compound  space group  system  theory  remark  net p spin on the atom (in its PAW sphere) [electrons]
monoclinic HfO2  P21/c  Sc on Hf's site next to W on Hf's site, charge +2, spin 1/2, about C1 symmetry, nucleus: O with 3 Hf at 2.03 to 2.16 Å, 2.75 Å from the atom with the most spin  hybrid DFT (HSE06)  -  0.052
ordered Hf0.5Zr0.5O2  Pc, no. 7  complex of an Al dopant on a Zr site and a N dopant on an O site (Al_Zr–N_O), polar orthorhombic phase, Hf and Zr in alternate (001) planes, charge -1, spin 1/2, on the O site with 1 Hf and 2 Zr at a mean 2.11 Å, about C1 symmetry, nucleus: N with 1 Al at 1.97 Å, 1 Hf at 2.22 Å and 1 Zr at 2.25 Å, part of the defect and with the most spin  hybrid DFT (HSE06)  -  0.537
wurtzite zinc oxide  -  complex of an Ag dopant on a Zn site and an O vacancy (Ag_Zn–V_O), charge +2, spin 1/2, about Cs symmetry, nucleus: O with 3 Zn at 1.98 to 2.01 Å and 1 Ag at 2.13 Å, 2.13 Å from the atom with the most spin  hybrid DFT (HSE06)  -  0.226
monoclinic zirconia  P21/c, no. 14  Cr dopant on a Zr site (Cr_Zr), charge -2, spin 2, about C1 symmetry, nucleus: O with 3 Zr at 2.06 to 2.18 Å, 2.8 Å from the atom with the most spin  hybrid DFT (HSE06)  -  0.009
w-aluminum nitride  -  Ni dopant on an Al site (Ni_Al), charge 0, spin 3/2, about C3v symmetry, nucleus: N with 3 Al at 1.88 Å and 1 Ni at 1.95 Å, 1.95 Å from the atom with the most spin, mean of 4 alike  hybrid DFT (HSE06)  -  0.142
corundum (alumina)  -  Rh dopant on an Al site (Rh_Al), charge -3, spin 1/2, about C1 symmetry, nucleus: O with 3 Al at 1.79 to 1.86 Å and 1 Rh at 2.12 Å, 2.12 Å from the atom with the most spin  hybrid DFT (HSE06)  this charge is never the stable one  0.040